According to scalar-relativistic MP2, a free pair of neutral lithium and sulfur atoms (energies in the center-of-mass system, classical scattering by the repulsive branch of the lowest state identified) (remark: not checked against measurements) has a momentum-transfer cross section (at 100 eV) of 1.39 Å² and a momentum-transfer cross section (at 300 eV) of 0.672 Å².